compound; symmetry; method; remark; result
NiTeS2; R-3m; r²SCAN; -; "3p-projected electron count per S site in the occupied bands 4.6; sulfur 3p band centre (filled states only, Fermi level at zero) -3.78 eV"
monoclinic Cs3 K1 O5 Sb2; Cm; r2SCAN+rVV10; -; calculated minimum direct band gap with spin-orbit coupling 3.19 eV
TiNbVSn; F-43m; r²SCAN; -; "ratio of absorption cross-section to particle volume for a small sphere suspended in water at wavelengths of 400 to 700 nm 7.6 μm²/μm³; ratio of absorption cross-section to particle volume for a small sphere suspended in water at wavelengths of 700 to 1350 nm 3.8 μm²/μm³"
tetragonal As4 Cd1 Ga2 Sn1; I4̄2m; r2SCAN+rVV10; -; "electron effective mass in the ab plane 0.029 mₑ; effective electron mass in the c direction 0.040 mₑ"
ZnSeO4; Pmn21; r2SCAN shifted to the HSE06 gap; -; "n∞ 1.84; electronic contribution to the dielectric constant 3.39; 589 nm refractive index 1.87; optical anisotropy Δn in the long-wavelength limit 0.066; 589 nm birefringence 0.070; Abbe's number 45"
orthorhombic Al5 Ca1 Cu2; Immm; r²SCAN; metallic, and in good metals electrons carry most of the heat; "B/G ratio 1.42; longitudinal acoustic velocity 6.77 km/s; sound velocity vT (shear mode) 4.08 km/s; Debye velocity 4.51 km/s; Debye temp. 521 K; κL,min 1.2 W m⁻¹ K⁻¹"
orthorhombic Co1 Pt1 Y2; Pmc2₁; r²SCAN; -; worst-axis resistivity scaling figure of merit ρ0 × λ 67.1 ×10⁻¹⁶ Ω m²
triclinic Se3 V2; P1̄; r²SCAN; -; "3d-projected local density of states at the Fermi level per eV per vanadium atom 0.45; 4p-projected local density of states at the Fermi level per eV per selenium atom 0.10"
triclinic C₅H₄BaN₂O₅; P1̄; r2SCAN+SOC; -; "spin-splitting energy ΔE (VB) 0.00 meV; coefficient α of the SOC-induced valence-band spin splitting 0.00 eV Å; spin-splitting energy ΔE (CB) 0.00 meV; conduction-band spin-splitting constant α 0.00 eV Å"
V2SnC; R-3m; r²SCAN; -; "imaginary part of the dielectric constant due to interband transitions at 3 eV 15; imaginary part of the dielectric constant due to interband transitions at 5 eV 13"
Cs3NpCl6; C2/m; r2SCAN+U; -; "mean Bader effective charge QB of Cs 0.89 e; mean Bader effective charge QB of Np 2.11 e; mean Bader effective charge QB of Cl -0.79 e"
tetragonal Cr1 Rh12 Zn3; P4/mmm; HSE06; -; calculated VBM–CBM gap 0.0 eV
Ag7Al; Fm-3m; r²SCAN; -; "C11 132 GPa; C12 95.6 GPa; C44 50.7 GPa"
tetragonal In7 Ir5; I4mm; r²SCAN; -; "average QTAIM atomic volume of Ir 21.7 Å3; average QTAIM atomic volume of In 18.7 Å3"
α-zinc diphosphate; C2/c; r²SCAN; -; C46 -6.9 GPa
hexagonal Al2 Au2 Sn1; P6₃/mmc; r²SCAN; -; "plasma frequency 6.10 eV; Fermi velocity vF (rms) 10.7 ×10⁵ m/s; product of electrical resistivity ρ and carrier mean free path λ 14.5 ×10⁻¹⁶ Ω m²; min. plasma freq. 3.86 eV; largest intraband plasma frequency 6.95 eV; electrical resistivity times electron mean free path (ρ·λ) for transport along the best axis 11.0 ×10⁻¹⁶ Ω m²"